Simulation summary

HISS + one-dimensional multiphonon theory with HSE06 coupling gives a bismuth-for-zirconium substitution (Bi_Zr) in m-zirconium(IV) oxide (net magnetization 0 μB (q = +1), 1 μB (q = 0)) (remark: one charge is never the lowest (negative U); the host also self-traps holes; other routes probably dominate; depends on where the coupling is taken; such values missed their lab check badly, and real capture can be far faster) a σ_p (direct multiphonon, 300 K, q = 0) of 8.8e-22 cm². optB88-vdW//rev-vdW-DF2 gives the elementary step Si(CH3)2* + * → SiCH3* + CH3* on Pt(111) (remark: the same calculation in rev-vdW-DF2 missed its lab check) a forward barrier E_a,fwd, referenced to the adsorbed reactant of 0.47 eV. HSE06-D3(BJ)//r²SCAN+rVV10 predicts that the etch step (*O)3Si(CH3) + HF(g) → (*O)2SiF(CH3) + *OH (HF breaking the Si-O back bond) on α-cristobalite SiO2(101) with 4.9 × 10¹⁴ Si-CH3 cm⁻² (1.63 nm² surface cell) (remark: the saddle covers only a later part of the step) has a theoretical band gap of the thin slab at the transition state, including surface states of 7.01 eV. HISS gives a-InGaZnO4 with interstitial O (at a site where it rests at charge 0 as a peroxide ion, with O bonded to Ga at 1.86 Å, and O bonded to Zn at 2.01 Å, In at 2.15 Å) (remark: a learned potential made the glass; not checked against measurements, and a related check on crystals missed; a single hole may be bound too weakly; one site in one model; includes a lasting rearrangement of the glass; a lower form of another sort isn't counted) a (-1/-2) defect level below the bottom of the conduction band of 2.17 eV and a (-1/-2) defect level above the top of the valence band of 1.29 eV. harmonic transition-state theory on rev-vdW-DF2 gives the reaction MoO2Br2* → MoOBr2* + O* on Si-terminated Mo3Si(110) precovered with 14.8 H per nm² (1.35 nm² cell) (remark: this method missed its lab check on clean surfaces' barriers; the barrier may be too high, as the path starts above the reactants' lowest state; the layer rearranges into a higher form than its reference, and a lower one may exist; may be too fast, as any rise to the separated fragments isn't counted) a decadic logarithm of the reactive sticking coefficient at 300 °C in the absence of blocking by the layer of 0.0. r²SCAN with semicore states gives a Zn atom (bonded to 4 O at 1.89 to 2.08 Å) (the lower in coupling of 2 such) in a-InZnO (In:Zn = 1:3) (non-defective cell, melt-quench realization 6) (remark: such values missed their lab check; a learned potential made the glass) a ⁶⁷Zn NMR quadrupolar coupling parameter C_Q of -25.3 MHz. r²SCAN predicts that the Ru atom occupying one Al site at a Σ11 (113)/[1-10] symmetric tilt grain boundary in Cu3Au-type Al3Sc (solute at the Al site with the most free volume, 1 atom per 1.11 nm²) (remark: not checked against measurements) has an E_seg relative to a substitutional site in bulk Al3Sc (negative if bound) of 0.08 eV. ωB97X-D3(BJ) predicts that the entrance-channel complex of the gas-phase TaH3I2 + AlH3 → TaH4I + AlH2I exchange reaction (spin singlet) has a length of the Ta–I bond that is cleaved in the reaction of 2.65 Å, a Ta–I Mayer BO (bond cleaved in the reaction) of 1.13, a length of the Al–H bond that is cleaved in the reaction of 1.69 Å, an Al–H Mayer BO (bond cleaved in the reaction) of 0.53, a distance between the Ta and H atoms that become bonded in the reaction of 1.95 Å and a Ta–H Mayer BO (bond made in the reaction) of 0.40. r²SCAN predicts that ruthenium interstitial in amorphous TeO2 (in charge state +4, E_F = (E_VBM + E_CBM)/2, averaged over the most favourable site per cell) (remark: not checked against measurements; a learned potential made the glass) has a solution energy relative to bulk Ru of 2.06 eV and an insertion energy relative to an isolated Ru atom of -4.21 eV. GGA-PBEsol gives Al lattice sites left vacant at random in cubic PtAl2 (platinum dialuminide) (Fm-3m) (c = 5.8/100 per lattice site, or 9% relative to Al sites only) (remark: the lattice partly rebuilt itself on relaxing; a cell changed shape, which a film might not allow) a crystal density of 8.40 g/cm³ and a ΔV/V_0 vs. the defect-free crystal with equal site count (uncertainty ≥ 0.5 percentage points) of -5.7 %. r²SCAN+rVV10 gives the reaction Si-C + CH3OH → Si-OCH3 + H-C of one molecule with one Si-C bond in CH2-bridged OSG (SiCOH) with CH2 at 25% of the bridging sites (modeled as Si32C16O48H32) (after reaction at one Si–C bond (1.86 Å) chosen for its low-lying transition state, where the attacked Si had 3 O and 1 C neighbors and the leaving C had 2 H and 2 Si, at 110°, 110° and 112° to the bond) (remark: the glass is a bond-switching model) a net charge on the attacked Si by Bader partitioning of 3.26 e, a Bader effective charge of the departing C atom of -0.69 e, a Bader charge of the oxygen from the molecule of -1.41 e and a net Bader charge on the transferring H of 0.04 e. r²SCAN gives a Ge vacancy near the SiO2/strained Si0.5Ge0.5(001) interface (in-plane lattice parameter of Si) (depth 9.0 Å into Si0.5Ge0.5 measured from interface 2, site with 2 Ge and 2 Si bonding partners, Fermi energy at the Si0.5Ge0.5 VBM, μ_Ge referenced to Ge) (remark: one site in one model; not converged with the cell's size; not checked against measurements) a ΔE_f, charge state -1 of 3.21 eV.